[TM] orthorhombic Ti₂GeSi₂ (space group Immm): heat of formation = -0.62 eV/atom
[PBEsol+SOC] TiCu3 (space group P4/mmm) (remark: doubtful): magnetic moment per atom = 0.21 μ_B/atom